DFT results

- amorphous InGaZnO4 of low density (5.53 g/cm³), O atom (bonded to 1 Ga and 2 Zn; 2.98 Å from the defect) at interstitial H (charge -1; as H on metal; nearest metals Zn at 1.7 Å, Zn at 1.7 Å, Ga at 3.3 Å, Zn at 3.5 Å and In at 3.7 Å): r2SCAN (remark: not checked against measurements; a learned potential made the glass; usually not the lowest form at this charge; without the cell's charged background, about 0.2 eV higher per unit of positive charge; with the core hole its sign may differ) initial-state O 1s binding-energy shift (relative to its element's mean in the defect-free film) -0.75 eV, initial-state O 1s binding-energy shift (relative to the same atom without the defect) -0.61 eV